{"formula": "Pca2₁ HfO2 with 3.12% Ca on cation sites, compensated by vacancies on 1.56% of O sites", "case": "(111) film at +1% biaxial strain, one quasi-random Hf31CaO63 cell", "xc": "r2SCAN+rVV10", "average transverse effective charge Z*T of Ca [e]": 2.54, "average transverse effective charge Z*T of Hf [e]": 5.17, "average transverse effective charge Z*T of O [e]": -2.58}
{"formula": "tetragonal (P42/nmc) phase of Hf0.5Zr0.5O2 doped with Ca on 3.12% of cation sites, with 1.56% of the O sites vacant for charge compensation", "case": "clamped to the polar phase's (111) plane at +1% biaxial strain, in its own lowest orientation, one quasi-random Zr16Hf15CaO63 cell", "xc": "r2SCAN+rVV10", "average transverse effective charge Z*T of Ca [e]": 2.53, "average transverse effective charge Z*T of Hf [e]": 5.23, "average transverse effective charge Z*T of Zr [e]": 5.37, "average transverse effective charge Z*T of O [e]": -2.65}
{"formula": "monoclinic P21/c ZrO2 with 6.25% cation-site Ca doping and 3.12% of O sites vacant for charge compensation", "case": "stress-free, one quasi-random Zr30Ca2O62 cell", "xc": "r2SCAN+rVV10", "average transverse effective charge Z*T of Ca [e]": 2.48, "average transverse effective charge Z*T of Zr [e]": 5.24, "average transverse effective charge Z*T of O [e]": -2.61}
{"formula": "polar orthorhombic (Pca21) HfO2 with Ca on 6.25% of the cation sites and Mo on 6.25% of the cation sites", "case": "stress-free, one quasi-random Hf28Ca2Mo2O64 cell", "xc": "r2SCAN+rVV10", "average transverse effective charge Z*T of Ca [e]": 2.57, "average transverse effective charge Z*T of Hf [e]": 5.25, "average transverse effective charge Z*T of Mo [e]": 6.30, "average transverse effective charge Z*T of O [e]": -2.57}
{"formula": "tetragonal (P42/nmc) phase of ZrO2 doped with Ca on 3.12% of cation sites, with 1.56% of the O sites vacant for charge compensation", "case": "clamped to the polar phase's (111) plane at 0% biaxial strain, in its own lowest orientation, one quasi-random Zr31CaO63 cell", "xc": "r2SCAN+rVV10", "average transverse effective charge Z*T of Ca [e]": 2.54, "average transverse effective charge Z*T of Zr [e]": 5.41, "average transverse effective charge Z*T of O [e]": -2.70}
{"formula": "monoclinic P21/c Hf0.5Zr0.5O2 with 6.25% cation-site Ca doping and 3.12% of O sites vacant for charge compensation", "case": "stress-free, one quasi-random Hf15Zr15Ca2O62 cell", "xc": "r2SCAN+rVV10", "average transverse effective charge Z*T of Ca [e]": 2.55, "average transverse effective charge Z*T of Hf [e]": 5.12, "average transverse effective charge Z*T of Zr [e]": 5.19, "average transverse effective charge Z*T of O [e]": -2.58}
{"formula": "P21/c ZrO2 with 3.12% of the cations replaced by Ca and 3.12% by Mo", "case": "stress-free, one quasi-random Zr30CaMoO64 cell", "xc": "r2SCAN+rVV10", "average transverse effective charge Z*T of Ca [e]": 2.56, "average transverse effective charge Z*T of Zr [e]": 5.32, "average transverse effective charge Z*T of Mo [e]": 6.45, "average transverse effective charge Z*T of O [e]": -2.64}
{"formula": "tetragonal (P42/nmc) phase of HfO2 doped with Ca on 6.25% of cation sites, with 3.12% of the O sites vacant for charge compensation", "case": "clamped to the polar phase's (001) plane at 0% biaxial strain, in its own lowest orientation, one quasi-random Hf30Ca2O62 cell", "xc": "r2SCAN+rVV10", "remark": "the tetragonal cell is distorted, and is tetragonal only on average", "average transverse effective charge Z*T of Ca [e]": 2.53, "average transverse effective charge Z*T of Hf [e]": 5.17, "average transverse effective charge Z*T of O [e]": -2.58}